vdW-DF-C09 gives Cl2Ni (space group R-3m) (in the unit cell of NiBr2) a mean electron effective mass of 1.58 electron masses.
DFT-PBE predicts that Al2GaIn2N5 (space group R3m) has a mean electron effective mass of 0.13 electron masses.
DFT (LDA) gives MgO3Ti (space group C2/m) a mean electron effective mass of 1.51 electron masses.
DFT-PBE predicts that MgGeN2 (space group P3m1) (remark: doubtful: the gap is so narrow that the bands may be inverted) has a mean electron effective mass of 0.12 electron masses.
PBE+D4 predicts that Au2BiSbSe4 (space group Cc) (in the unit cell of Au2BiSbS4) has a mean electron effective mass of 0.55 electron masses.
DFT-PBE gives Ag3NbSe4 (space group P-43m) a mean electron effective mass of 1.22 electron masses.
DFT (LDA) predicts that Al3O8ScZn2 (space group Cm) has a mean electron effective mass of 0.33 electron masses.
DFT-PBE predicts that BaHf3O9Sr2 (space group P-3m1) has a mean electron effective mass of 0.49 electron masses.